{"formula": "Nb2Ge (niobium germanide)", "sg": "I4/mcm, #140", "xc": "r2SCAN meta-GGA", "formation energy per atom [eV/atom]": -0.43}
{"formula": "Mn2HfTeO8", "sg": "Cmmm", "case": "no spin", "xc": "optB86b-vdW+U", "remark": "doubtful: it includes the strain energy of another functional's geometry", "energy relative to the FM-initialized state [meV per Mn atom]": 2706}
{"formula": "Ba2Mg6Si2Ge", "sg": "Amm2, #38", "xc": "DFT-LDA", "electronic density of states near the Fermi level (within about 0.4 eV) [states/eV per atom]": 0.387}
{"formula": "intermetallic Co2AuSn", "sg": "P4/mmm, #123", "xc": "MACE-MPA-0 (machine-learned potential)", "formation energy per atom [eV/atom]": 0.15}
{"formula": "Np2Te5 (neptunium telluride)", "sg": "P42/nmc, #137", "case": "ε_[110] = +1%, uniaxial", "xc": "GGA-PBEsol", "remark": "doubtful: the k-mesh, or the interpolation on it, may be too coarse", "magnetic moment [Bohr magnetons per atom]": 0.92}
{"formula": "intermetallic Ru2Pt", "sg": "P-3m1, #164", "case": "under an applied pressure of 20 GPa", "xc": "vdW-DF-C09", "electronic density of states near the Fermi level (within about 0.2 eV) [states/eV per atom]": 1.188, "spin polarization near the Fermi level [%]": -5.43, "max. atomic spin moment ms [Bohr magnetons]": 1.139}
{"formula": "intermetallic FePd3Pt5", "sg": "Imm2, #44", "case": "ferromagnetic order", "xc": "r2SCAN meta-GGA", "electronic density of states near the Fermi level (within about 0.4 eV) [states/eV per atom]": 0.853, "spin polarization near the Fermi level [%]": -11.53, "max. atomic spin moment ms [Bohr magnetons]": 3.597}
{"formula": "TaW2S2Se4", "sg": "P3m1, #156", "case": "under an applied pressure of 1 GPa", "xc": "r2SCAN+D3(BJ)", "volume [A^3/atom]": 20.2}
{"formula": "zircon-type erbium phosphate", "xc": "HSE06 hybrid DFT", "max. atomic spin moment ms [Bohr magnetons]": 2.964}
{"formula": "Ca2Ge4Se3S3", "sg": "P2/m, #10", "case": "in the Ca2Sn4Se3S3 lattice", "xc": "HISS", "effective mass of electrons [m_0]": 0.25}
{"formula": "La2Fe2O3S2", "sg": "I4/mmm, #139", "case": "ferromagnetic order", "xc": "r2SCAN meta-GGA", "magnetic moment [Bohr magnetons per atom]": 0.89}
{"formula": "La4Ge2SSe", "sg": "Cmmm, #65", "case": "under an applied pressure of 0.5 GPa", "xc": "r2SCAN meta-GGA", "longest La–X distance (X = first-shell neighbor) [Å]": 3.102, "volumetric change [%]": -0.744}